Calculated properties

indium bismuthide(100) in P4/nmm, film 14.9 angstroms in thickness | WC | electronic density of states near the Fermi level (within about 0.2 eV): 0.442 states/eV per atom
TiW2(11-20) in P-3m1, film 4.4 angstroms in thickness | DFT-PBEsol | electronic density of states near the Fermi level (within about 0.2 eV): 1.410 states/eV per atom